DFT results

MnV3O4 (space group I4/mmm) was studied in r2SCAN+U, where its ΔHf equals -2.1 eV per atom.
Within DFT-r2SCAN, PbCrO3 (space group Pm-3m, #221) is found to have a highest magnetic moment on any atom of 1.85 Bohr magnetons, a spontaneous magnetization of 0.41 T, an absolute spin polarisation at the Fermi level of 100 % and an E(lowest non-FM order) − E(FM) of 7 meV per magnetic atom. In experiments on PbCrO3 (Pm-3m), the ordered moment is 1.9 μB (perovskite, for Cr, neutron diffraction).
ScTaBe2B2 (space group P63/mmc, #194) was studied in DFT-r2SCAN, where its shear modulus equals 161 GPa and its Young modulus equals 372 GPa.
Within DFT-r2SCAN, Tc2OsRh2 (space group R3m, #160) is found to have a ΔHf of -0.1 eV per atom.